[PBE+D3(BJ)] MoNbSSe3 [P3m1], point defect Ta_Nb (next to 3 S and 3 Se), with 16.7% tantalum: mean density of states in a window of roughly ±0.4 eV centred on EF = 0.372 states/eV per atom
[GGA-PBEsol] CuAl7 [P2/m], Ga substituting for Al (site 2 of 5), 1 in 28: mean density of states in a window of roughly ±0.4 eV centred on EF = 0.386 states/eV per atom
[GGA-PBE] C6N9Nb13Ta2 [Cm], two widely spaced dopants: mean density of states in a window of roughly ±0.4 eV centred on EF = 0.451 states/eV per atom, energy of the pair relative to the two isolated defects = 0.014 eV
[AM05] lithium gallium telluride (LiGaTe2) [R3m], point defect V_Te⁰ (next to 1 Ga and 3 Li), 28-atom simulation cell: mean density of states in a window of roughly ±0.4 eV centred on EF = 0.055 states/eV per atom
[r²SCAN+SOC] HfSn2 [P6222], Ti substituting for Hf, 16.7% Ti: mean density of states in a window of roughly ±0.4 eV centred on EF = 0.414 states/eV per atom
[LDA] ZrMoS3Te [P3m1] (remark: doubtful): mean density of states in a window of roughly ±0.4 eV centred on EF = 0.216 states/eV per atom
[rVV10] TaWMo2Se8 [Pmm2], neutral Se vacancy (site 1 of 4), 24-atom cell: mean density of states in a window of roughly ±0.4 eV centred on EF = 0.363 states/eV per atom
[SCAN] Mo3N4Nb3 [P4mm], point defect C_N (site 1 of 4), with 12.5% carbon: mean density of states in a window of roughly ±0.4 eV centred on EF = 0.345 states/eV per atom
[PBEsol+SOC] antifluorite magnesium plumbide, point defect Al_Pb, with 25% aluminum: mean density of states in a window of roughly ±0.4 eV centred on EF = 0.264 states/eV per atom
[GGA-PBE] Mo10TaTi [I4/mmm]: mean density of states in a window of roughly ±0.4 eV centred on EF = 0.583 states/eV per atom, enthalpy of mixing ΔH_mix from the P4/mmm end members TiMo5 and TaMo5 = -5.158 meV per atom
[LDA] Al10MoNb [R-3]: mean density of states in a window of roughly ±0.4 eV centred on EF = 0.220 states/eV per atom
[r²SCAN] C2SiW [R3m], point defect Ga_Si, with 14.3% gallium: mean density of states in a window of roughly ±0.4 eV centred on EF = 0.339 states/eV per atom